Computed values

Ru on Pd(100) in pseudomorphic registry
functional: r2SCAN+rVV10
remark: this method missed its lab check on wetting; the program warned about an electronic state; the slab's magnetism may be an artefact
energy per atom to bury the first monolayer under the substrate's top layer: -0.64 eV

CH3-terminated Si(111) (one CH3 per surface Si atom), band of the rock of CH3 bonded to Si (18 modes per cell), 1.2 nm² surface cell
functional: rev-vdW-DF2
remark: not checked against measurements
infrared intensity (per cell, field normal to the surface): 0.2 km/mol